Calculated properties

an isolated pair of neutral Li and O atoms, lowest electronic state found, head-on collision, by centre-of-mass energy
functional: scalar-relativistic MP2
remark: not checked against measurements
distance of closest approach at 1000 eV: 0.1555 Å
distance of closest approach at 3000 eV: 0.0748 Å

amorphous Si3N4, one He atom, at one cell's lowest site, centred 2.38 Å from the nearest atom of the undisturbed glass, closest contact He to N 2.43 Å, at rest
functional: r2SCAN+rVV10
remark: a learned potential made the glass
harmonic wavenumber ν̃ of the highest-frequency guest mode in a rigid glass matrix: 460 cm-1
2nd highest harmonic vibrational wavenumber of the guest in the rigid glass: 310 cm-1
harmonic vibrational frequency of the guest's 3rd highest mode with the glass atoms frozen: 220 cm-1

transition state of the gas-phase reaction HN(CH3)2 + Si(OH)3(Si(OH)3) → SiH(OH)3 + Si(OH)3(N(CH3)2), singlet path, step 2 of 2; second reactant: a molecular model of an oxygen vacancy, which is an Si-Si bond; surface modeled: silica
functional: ωB97X-D3(BJ)
hydrogen–nitrogen distance for the bond that the reaction cleaves: 1.21 Å
H-N MBO (bond broken on reaction): 0.43
interatomic distance for the Si–Si bond that undergoes cleavage: 3.51 Å
Si–Si Mayer bond order (breaking bond): 0.04
r_H–Si (bond formed during the reaction): 1.99 Å
hydrogen-silicon bond order from Mayer analysis for the bond that the reaction forms: 0.70

O2CH⁺ (isomerized) + Sn + 2e⁻ channel in electron-impact ionization of gas-phase Sn(O2CH)
functional: r2SCAN-D4//ωB97X-D3(BJ)
remark: not checked against measurements; an atom's spin-orbit lowering may be too small
thermochemical threshold E_th(0 K): 11.75 eV

reaction Ru(Me-amd)2(CO)2* + O* → Ru(Me-amd)2(CO)* + CO2* on Ru(10-11), Me-amd: N,N'-dimethylacetamidinate
functional: harmonic transition-state theory on RPBE//rev-vdW-DF2
remark: only an estimate, as no saddle converged
log10 of the forward rate coefficient in s⁻¹ per surface site at 200 °C, for unit coverages of the reactants: -3.7
log10 of the forward rate coefficient in s⁻¹ per surface site at 300 °C, for unit coverages of the reactants: -0.8
log10 of the forward rate coefficient in s⁻¹ per surface site at 400 °C, for unit coverages of the reactants: 1.3
common logarithm of the rate constant of the back reaction in s⁻¹ per site, at 300 °C and unit coverages: 3.3

4H-SiC (#186), hydrogen–aluminum defect pair (H_i–Al_Si), polytype 4H, quasicubic (k) Si lattice site, defect charge -1, total spin 1/2, point group ≈ Cs
functional: DD-PBE0 on HSE06 geometries
remark: this charge is never the stable one
total aluminum spin population: 0.01 electrons
total carbon spin population: 0.35 electrons
total hydrogen spin population: 0.46 electrons
total silicon spin population: 0.18 electrons

single O adatom on the W(110) surface
functional: r2SCAN+rVV10
shortest interatomic distance to W at the top of the lowest hopping barrier: 1.94 Å
elevation above the unadsorbed surface's outermost atom at the activated state of the easiest hop: 1.39 Å
Bader partial charge at the lowest-barrier hop's transition state: -1.10 e
abs(m_s) of the adatom from Hirshfeld partitioning, saddle point of the lowest-barrier hop: 0.00 μ_B

cubic Y2O3 (#206), oxygen vacancy, most stable configuration of each charge state
functional: HSE06
remark: not checked against measurements
trap level E_t − E_v (+1/+2): 3.05 eV
pressure coefficient of ε(+2/+1) − E_V: -15 meV/GPa
∂(E_CBM − ε(+2/+1))/∂P: 44 meV/GPa

TaI2* → TaI* + I* on the Si-terminated TaSi2(10-12) surface
functional: harmonic transition-state theory on rev-vdW-DF2
remark: this method missed its lab check on barriers; the surface itself rearranges
lg(k_fwd/s⁻¹) at 200 °C: 9.9
lg(k_fwd/s⁻¹) at 300 °C: 10.4
lg(k_fwd/s⁻¹) at 400 °C: 10.7
common logarithm of the rate constant of the back reaction in s⁻¹ per site, at 300 °C and unit coverages: 9.9

orthorhombic (Pca2_1) Hf0.5Zr0.5O2(001) ferroelectric capacitor with Ti-terminated TiN(111) electrodes at zero bias, 8 cation planes thick, ordered alloy, rock-salt TiN strained to fit the film, abrupt single-domain model, polarization counted from cubic fluorite, with 1/2 O removed for each outermost cation at its top interface, polarized toward the top interface, planes counted from the interface that the polarization points away from
functional: r2SCAN+rVV10
remark: not checked against measurements; the film became distorted at an interface
avg. cation Bader charge, cation plane no. 7: 2.54 e
avg. cation Bader charge, cation plane no. 8: 1.66 e

RuOBr3⁻(g) → RuOBr2⁻(g) + Br(g)
functional: ωB97M-V//ωB97X-D3(BJ)
remark: not checked against measurements
dissociation energy D_0: 2.55 eV

O_i defect in amorphous In-Ga oxide, cation ratio In:Ga = 2:1, site geometry at q = 0: peroxide, O(1)–Ga 1.96, 2.23 Å, O(2)–Ga 1.96 Å, O(2)–In 2.28 Å
functional: DD-PBE0
remark: a learned potential made the glass; not checked against measurements, and a related check on crystals missed; a single hole may be bound too weakly; one site in one model
effective two-electron correlation energy (U_eff): -0.52 eV

AlN (10-10) surface, otherwise clean, reaction H* + H* → H2(g) (recombinative desorption) at two top atoms that surface each other across a trough (Al-H and N-H), A = 1.23 nm² per surface cell
functional: rev-vdW-DF2//r2SCAN+rVV10
remark: not checked against measurements
ΔE_rxn (separated products): 1.26 eV
reaction energy to the adsorbed products, before desorption: 1.04 eV
desorption energy of the gaseous product: 0.21 eV

amorphous phase of HfO2, one Ne atom, single-cell bottleneck, center-to-nearest-atom distance 1.56 Å in the pristine glass, closest approach 2.21 Å between Ne and O
functional: r2SCAN on r2SCAN+rVV10 geometries
remark: not checked against measurements; a learned potential made the glass; bonds of the glass change; the gas only turns or shifts at the saddle
permeation activation energy E_P (maximum along the most favorable pathway through the glass, measured from the free gas): 2.66 eV

gas-phase reaction HfCpCl3 + C6H5OH → Hf(OC6H5)Cl3 + CpH, second reactant: a molecular model of a phenolic hydroxyl; surface modeled: an oxidised carbon mask, or a resist
functional: ωB97X-D3(BJ)
distance between the newly bonded Hf and O atoms in the first product: 1.89 Å
Hf–O Mayer bond order in the first product (new bond): 1.10
net atomic charge of Hf in the first product by Hirshfeld partitioning: 0.72 e
length of the newly formed H–C bond in the second product: 1.11 Å
BO_Mayer(H–C) of the new bond in product 2: 0.92

unsupported (010) nanosheet comprising 6 cationic layers of orthorhombic Pca21-Hf0.5Zr0.5O2, spontaneous polarization along c, Hf and Zr on alternating atomic planes, substitutional NH on O sites at 2 per 27 Å² of each surface
functional: r2SCAN+rVV10
remark: not checked against measurements
polar displacement at the film center normalized to the bulk value (along the bulk polar direction): 116 %
magnitude of the lateral cation–anion polar displacement at the film's mid-thickness: 0.336 Å
absolute value of the out-of-plane polar displacement u_OOP (cations relative to anions, slab centre): 0.000 Å